Calculated properties

Br3F (#36), under 6 GPa pressure by rVV10 -> wavenumber of the lowest-lying optical phonon at the Brillouin zone centre (negative if imaginary) 22.48 cm-1
BeHg3S4 (#121) by MACE-MPA-0 (machine-learned potential) -> wavenumber of the lowest-lying optical phonon at the Brillouin zone centre (negative if imaginary) 33.80 cm-1
magnesium selenide (#160) by DFT-r2SCAN -> wavenumber of the lowest-lying optical phonon at the Brillouin zone centre (negative if imaginary) 53.09 cm-1, lattice thermal conductivity at 300 K, averaged over x, y and z 21.85 W/(m K), κ_L perpendicular to c at 300 K 22.14 W/(m K), lattice thermal conductivity parallel to c (300 K) 21.27 W/(m K), mean phonon thermal conductivity κ_ph at 300 K, excluding phonon-isotope scattering 24.15 W/(m K)
Zr2MoAu (#225) by HISS -> wavenumber of the lowest-lying optical phonon at the Brillouin zone centre (negative if imaginary) 132.9 cm-1
Rh2In3 (#164), under uniaxial strain of -0.8% in the [0001] direction by DFT-r2SCAN -> wavenumber of the lowest-lying optical phonon at the Brillouin zone centre (negative if imaginary) 104.2 cm-1
Nb2Co (I4/mcm), +1.5% biaxial strain in the (110) plane by DFT-HSE06 -> wavenumber of the lowest-lying optical phonon at the Brillouin zone centre (negative if imaginary) 131.7 cm-1
Ta2Nb2CN (#156), ε_biax = +2% in the (0001) plane by DFT-PBEsol -> wavenumber of the lowest-lying optical phonon at the Brillouin zone centre (negative if imaginary) 70.91 cm-1
CaMgBi (#139) by BEEF-vdW -> wavenumber of the lowest-lying optical phonon at the Brillouin zone centre (negative if imaginary) 54.19 cm-1
MgCdZnO3 (#156), ε_biax = -1% in the (0001) plane by DFT-PBEsol -> wavenumber of the lowest-lying optical phonon at the Brillouin zone centre (negative if imaginary) 47.31 cm-1, lattice thermal conductivity at 300 K, averaged over x, y and z 15.25 W/(m K), κ_L perpendicular to c at 300 K 19.01 W/(m K), lattice thermal conductivity parallel to c (300 K) 7.717 W/(m K), mean phonon thermal conductivity κ_ph at 300 K, excluding phonon-isotope scattering 16.16 W/(m K)
ordered Ga0.8Al0.2As (#119) by DFT-PBEsol -> wavenumber of the lowest-lying optical phonon at the Brillouin zone centre (negative if imaginary) 58.49 cm-1
In3Se2S2 (#12) by PET-OMat-S (machine-learned potential) -> wavenumber of the lowest-lying optical phonon at the Brillouin zone centre (negative if imaginary) 49.04 cm-1
CsHS (P21/m) by PET-MAD-S 1.6+D3(BJ) (machine-learned potential) -> wavenumber of the lowest-lying optical phonon at the Brillouin zone centre (negative if imaginary) 28.71 cm-1
Ga3AlSbAs3 (Pm) by MACE-MPA-0 (machine-learned potential) -> wavenumber of the lowest-lying optical phonon at the Brillouin zone centre (negative if imaginary) 50.79 cm-1
In3Ga2N4As (#160) by PET-OMAD-S (machine-learned potential) -> wavenumber of the lowest-lying optical phonon at the Brillouin zone centre (negative if imaginary) 42.14 cm-1
In2HgTe2 (#11) by DFT-PBEsol -> wavenumber of the lowest-lying optical phonon at the Brillouin zone centre (negative if imaginary) 20.34 cm-1
Ta4AlW5 (#123), ε_biax = -0.5% in the (001) plane by SevenNet-0 (machine-learned potential) -> wavenumber of the lowest-lying optical phonon at the Brillouin zone centre (negative if imaginary) 41.01 cm-1